[LAK on r2SCAN geometries] InGaZnO4 in the amorphous phase, O atom (bonded to 1 In, 1 Ga and 2 Zn; 3.28 Å from the defect) at interstitial H (charge -1; as H on metal; nearest metals Zn at 1.7 Å, Ga at 1.9 Å, In at 3.0 Å, In at 3.3 Å and Zn at 3.4 Å) (remark: such values missed their lab check; a learned potential made the glass; usually not the lowest form at this charge): quadrupole coupling C_Q of ¹⁷O = 2.67 MHz